First-principles data

Task: estimate the r²SCAN result for P substituting for Cu at the metastable form of the coincidence interface of Al-terminated θ-CuAl2(001) with Ta-terminated WC-type TaN(0001) (one solute atom per 1.08 nm², matched at 3:15 surface cells, rotated by 15°, TaN strained by 0.1% and -3.7%) (remark: not checked against measurements; an idealized interface, with no sites tried inside the TaN; the clean interface may be only metastable).
Answer: segregation energy at the most stable site, relative to a substitutional site in bulk CuAl2 (negative = favorable segregation) -1.71 eV

Q: What does r²SCAN give for Si substituting for Al at the coincidence interface of Al-terminated θ-CuAl2(001) with Ti(0001) (on the most compressed Al site, 1 solute/1.08 nm², 3:15 surface cells, twisted by 15°, Ti strained by 0.1% and -3.6% in plane) (remark: not checked against measurements; an idealized interface, with no sites tried inside the Ti; the partner has distorted; may depend strongly on the coverage; the host has moments that may be an artifact; the interface was relaxed in a higher electronic state)?
A: The energy change on moving the solute from a substitutional site in bulk CuAl2 to the segregation site is -0.71 eV.